Computed values

1. low-density amorphous InGaZnO₄ (5.53 g/cm³), Ga atom (with a share of the trapped electrons; neighbours O at 1.81, 1.85 and 1.89 Å; nearest metal Zn at 2.59 Å; 1.56 Å from the defect) at an O vacancy (charge 0; the missing O was bonded to 1 In, 1 Ga and 1 Zn; nearest metals Ga at 1.6 Å, In at 1.8 Å, Zn at 1.9 Å, Zn at 3.1 Å and Zn at 3.1 Å): LAK on r²SCAN geometries (remark: such values missed their lab check; a learned potential made the glass; includes a lasting rearrangement of the glass; the sign means little, as η is near 1) quadrupole coupling C_Q of ⁷¹Ga -13.9 MHz, field-gradient asymmetry η 0.80